{"formula": "amorphous InGaZnO4", "case": "O atom (bonded to 3 Ga; 3.96 Å from the defect) at an O vacancy (charge 0; the missing O was bonded to 1 In and 2 Zn; nearest metals Zn at 1.9 Å, In at 1.9 Å, Zn at 2.3 Å, Ga at 2.8 Å and Ga at 3.0 Å)", "xc": "HSE06 on r2SCAN geometries", "remark": "such values missed their lab check; a learned potential made the glass", "nuclear quadrupole coupling constant C_Q of ¹⁷O [MHz]": 5.52}
{"formula": "a-In–Ga–Zn–O with cation ratio In:Ga:Zn = 4:2:3", "case": "O atom (bonded to 1 In and 2 Zn; 3.94 Å from the defect) at an O vacancy (charge 0; the missing O was bonded to 2 In and 2 Zn; nearest metals In at 1.7 Å, In at 2.2 Å, Zn at 2.2 Å, Zn at 2.6 Å and In at 3.4 Å)", "xc": "r2SCAN", "remark": "such values missed their lab check; a learned potential made the glass", "nuclear quadrupole coupling constant C_Q of ¹⁷O [MHz]": 4.97, "quadrupolar asymmetry": 0.32}
{"formula": "amorphous In-Zn oxide (In:Zn = 1:1)", "case": "O atom (bonded to 1 In and 3 Zn; 2.59 Å from the defect) at an O vacancy (charge 0; the missing O was bonded to 1 In and 3 Zn; nearest metals In at 1.5 Å, Zn at 1.7 Å, Zn at 2.4 Å, Zn at 2.4 Å and In at 3.4 Å)", "xc": "r2SCAN", "remark": "such values missed their lab check; a learned potential made the glass", "nuclear quadrupole coupling constant C_Q of ¹⁷O [MHz]": -3.68, "quadrupolar asymmetry": 0.33}
{"formula": "a-In–Ga–Zn–O with cation ratio In:Ga:Zn = 1:2:1", "case": "O atom (bonded to 2 In and 2 Ga at 1.84 to 2.28 Å), defect-free, quenched sample 1", "xc": "HSE06 on r2SCAN geometries", "remark": "such values missed their lab check; a learned potential made the glass", "nuclear quadrupole coupling constant C_Q of ¹⁷O [MHz]": -1.95}
{"formula": "amorphous In-Ga-Zn oxide (In:Ga:Zn = 2:1:1)", "case": "O atom (bonded to 2 In and 1 Ga; 3.47 Å from the defect) at interstitial H (charge -1; as H on metal; nearest metals Zn at 1.6 Å, Zn at 1.7 Å, In at 2.6 Å, Ga at 2.9 Å and Zn at 3.2 Å)", "xc": "HSE06 on r2SCAN geometries", "remark": "such values missed their lab check; a learned potential made the glass; usually not the lowest form at this charge; includes a lasting rearrangement of the glass", "nuclear quadrupole coupling constant C_Q of ¹⁷O [MHz]": 5.92}
{"formula": "a-In–Ga–Zn–O with cation ratio In:Ga:Zn = 1:1:2", "case": "O atom (bonded to 2 In and 2 Zn at 1.96 to 2.15 Å), defect-free, quenched sample 6", "xc": "HSE06 on r2SCAN geometries", "remark": "such values missed their lab check; a learned potential made the glass", "nuclear quadrupole coupling constant C_Q of ¹⁷O [MHz]": -1.41}